Simulation summary

Hf<sub>3</sub>NbS<sub>8</sub> in P-3m1, no. 164, substitutional Br impurity at the S site (site 3 of 4), 1 in every 24 substituted | HSE06+D3(BJ) | substitution energy 0.48 eV
Rh2Pd in I4/mmm, Ni substituting for Rh, 1 in 18 | r²SCAN | spin polarisation near the Fermi level 5.27 % | net spin moment of the cell 12.39 μB | largest spin moment on one atom 1.121 μB
Ni<sub>5</sub>AlSe<sub>2</sub> in I4/mmm, no. 139, freestanding sheet, 3 ML | r²SCAN+rVV10 | density of states within about 0.2 eV of the Fermi level 0.457 states/eV per atom
AgBC4N4 in P-43m, Ga substituting for B, 1 in 4 | GGA-PBEsol | substitution energy 1.33 eV
ordered Ga<sub>0.6</sub>Al<sub>0.4</sub>Sb in C2, no. 5, (100) face, 9.7 Å slab | GGA-PBEsol | ionization potential 4.80 eV
TaNbWMo, (110) film, about 9 Å thick, with Co for the outermost Mo | GGA-PBEsol | mean distance to the nearest neighbour 2.602 Å | height between the outermost atoms 6.600 Å | distance from a replaced site to the nearest atom of the rest of the film 2.492 Å
Ba2Mn2AlIn5 in I4/mmm | GGA-PBEsol (remark: not the ground state) | density of states within about 0.4 eV of the Fermi level 0.555 states/eV per atom | spin polarisation near the Fermi level 2.48 % | shear modulus (Hill average) 34.90 GPa | Young's modulus (Hill average) 86.54 GPa | highest zone-centre vibration of the computed cell 376.9 cm⁻¹ | largest spin moment on one atom 1.661 μB
Ru<sub>5</sub>Rh, (100) thin film, approximately 12 Å in thickness, {10-11}-oriented in the parent hexagonal frame, nickel in place of the outermost ruthenium | HSE | calculated band gap 0.00 eV
BaSn<sub>5</sub>Te<sub>6</sub> in C2/m, no. 12, (010) face, 20.4 Å slab | sX-LDA | calculated band gap 0.57 eV
TaNb3VN5 in P3m1, neutral N vacancy (site 4 of 5), 40-atom cell | r²SCAN+D3(BJ) | density of states within about 0.4 eV of the Fermi level 0.188 states/eV per atom
Ag<sub>7</sub>AuAlGeSb in Cm, no. 8 | r²SCAN | mean distance from Al to its 12 nearest neighbours 2.881 Å | mean distance from Ge to its 12 nearest neighbours 2.906 Å
Fe<sub>4</sub>CoPd<sub>2</sub>Ni in P4/mmm, no. 123, neutral vacancy on the Fe sublattice, simulation box of 32 atoms | r²SCAN | density of states within about 0.4 eV of the Fermi level 0.673 states/eV per atom | spin polarisation near the Fermi level -62.93 % | net spin moment of the cell 58.16 μB | largest spin moment on one atom 3.221 μB
TiIrO4 in Pmn21 | MACE-MPA-0 (machine-learned potential) | lowest optical phonon at the zone centre (negative if imaginary) -136.9 cm⁻¹
Sc<sub>5</sub>ZrIn<sub>4</sub> in P4/mmm, no. 123, (101) face, 9.7 Å slab | MS1 (remark: doubtful: it includes the strain energy of another functional's geometry) | surface energy 1.38 J/m²
ordered Cu<sub>2</sub>Si<sub>0.75</sub>Ge<sub>0.25</sub> in I4mm, no. 107 | r²SCAN | volume 12.9 Å³ per atom
ordered W<sub>0.2</sub>Mo<sub>0.8</sub>Ge<sub>2</sub> in Fmmm, no. 69, (001) face, 11.7 Å slab | HSEsol | work function 4.30 eV
Ta7Cr6 in R-3m | MACE-MPA-0 (machine-learned potential) | bulk modulus 216 GPa
CuInSn<sub>2</sub> in P4/mmm, no. 123, (110) face, 9.1 Å slab | r²SCAN | mean distance to the nearest neighbour 2.843 Å | distance between the film's outermost nuclei 7.064 Å | shortest distance between two atoms 2.642 Å
MgZrGa<sub>6</sub> in P4/mmm, no. 123, neutral vacancy on the Zr sublattice, simulation box of 32 atoms | LDA | density of states within about 0.4 eV of the Fermi level 0.398 states/eV per atom
TaPO<sub>5</sub> in P4/nmm, no. 129 | evGW0@PBEsol | calculated widest gap near the Fermi level 6.309 eV | calculated gap between filled and empty levels 6.309 eV
AlGa<sub>3</sub>TeS<sub>2</sub>Se in Cm, no. 8 | r²SCAN+D3(BJ) | mean electron effective mass 0.39 electron masses
CrRh<sub>2</sub> in P6<sub>3</sub>/mmc, no. 194 | GGA-PBEsol (remark: without LO-TO splitting) | highest zone-center phonon frequency 351 cm⁻¹
TaFePt2 in I4/mmm, (100) surface, 7.7 Å film | v2-sregTM | work function 4.86 eV
Sc<sub>3</sub>In<sub>2</sub>Te<sub>6</sub> in C2/m, no. 12 | GGA-PBEsol | density of states within about 0.4 eV of the Fermi level 0.284 states/eV per atom